Calculated properties

According to HSE06+D3, Ga4SiSb2Te in I-42m has a calculated smallest valence-to-conduction band separation at the same k-point of 1.32 eV, a calculated band gap including spin-orbit coupling of 0.89 eV, a density of 5.36 g/cc and a decomposition energy (negative if stable) of 26 meV/atom.
At the HSE06 level, Rb4MgF6 in R-3c shows a calculated smallest valence-to-conduction band separation at the same k-point of 7.85 eV.
According to HSE06, CdCrO4 (cadmium chromate) in Cmcm has a calculated smallest valence-to-conduction band separation at the same k-point of 3.50 eV and a calculated band gap including spin-orbit coupling of 3.49 eV.
According to r2SCAN0, CaLu2O4 (calcium lutetium oxide) in Pnma has a calculated smallest valence-to-conduction band separation at the same k-point of 6.48 eV, a density of 8.24 g/cc and a decomposition energy (negative if stable) of 36 meV/atom. Experimentally, CaLu2O4 (Pnma) has a density of 8.09 g/cm³ (CaFe2O4 type, single crystal, X-ray diffraction).